formula & theory & segregation energy per defect [eV] & grain boundary expansion [angstrom] \\
\hline
a Σ5(310) grain boundary in Cu with S in hole 1, in a 3-fold cell & PET-MAD (a learned potential) & -0.47 & 0.473 \\